Within r2SCAN meta-GGA, a chromium-for-aluminum substitution in sapphire (Al2O3) (net spin 1 μB at charge +2 and 2 μB at charge +1) (remark: such barriers missed their lab check, and real ones can be far lower) is found to have a classical capture barrier from the configuration-coordinate curves (hole capture at charge +1) of 0.22 eV.